Simulation summary

At the rev-vdW-DF2 level, InSb<sub>3</sub>Te<sub>6</sub> (space group Pm) shows a ΔE<sub>mix</sub> vs. R-3m In<sub>2</sub>Te<sub>3</sub> and R-3m Sb<sub>2</sub>Te<sub>3</sub> of 0.961 meV/atom.